{"formula": "cubic IrAl", "sg": "Pm-3m, No. 221", "case": "unsupported (110) film with a thickness of 4.02 nm, made, 19 monolayers, 300 K, transport along [001], projected onto atomic spheres", "xc": "r2SCAN", "share of the ballistic conductance (layer 7 from the top, Al/Ir) [%]": 4.1, "share of the ballistic conductance (layer 8 from the top, Al/Ir) [%]": 4.1, "share of the ballistic conductance (layer 9 from the top, Al/Ir) [%]": 4.0, "share of the ballistic conductance (layer 10 from the top, Al/Ir) [%]": 3.8}
{"formula": "Ru(0001), with a quarter layer of O in hcp hollows (2×2)", "case": "C atom (in C6H14NSi; bonded to 3 H and C; one of 4 alike) of reacted SiH3(NiPr2) (split into C6H14NSi (on O and Ru) and 3 × H (on Ru)), coverage 0.99 per nm²", "xc": "RPBE ΔSCF on r2SCAN+rVV10 geometries", "remark": "not checked against measurements; other products may be lower; the hole is probably overscreened in this small cell", "core-level C 1s binding-energy shift (relative to C bonded to 3 H and C in gaseous SiH3(NiPr2), after adding the adsorbate-free surface's work function) [eV]": -0.54}
{"formula": "gas-phase reaction [Ga(NH2)]2 → 2 Ga(NH2)", "xc": "a collision-limit estimate on PBE0-D3(BJ)", "remark": "not checked against measurements", "log10 of an upper bound on the high-pressure rate constant in s⁻¹ (200 °C)": 8.5, "log10 of an upper bound on the high-pressure rate constant in s⁻¹ (300 °C)": 10.1, "log10 of an upper bound on the high-pressure rate constant in s⁻¹ (400 °C)": 11.2}
{"formula": "N-substituted Ti5Si3(0001) (one Si replaced in the terminating Si/Ti plane)", "xc": "r2SCAN+rVV10 on rescaled rev-vdW-DF2 geometries", "remark": "the same calculation in rev-vdW-DF2 missed its lab check on pure metals; the slab may have a lower magnetic state", "substitution energy (N taken from gaseous NH3 minus 3/2 H2, Si returned to solid Si) [eV]": -0.50, "segregation energy (from the like site 5.1 Å deep, negative if this site is favored) [eV]": -2.47}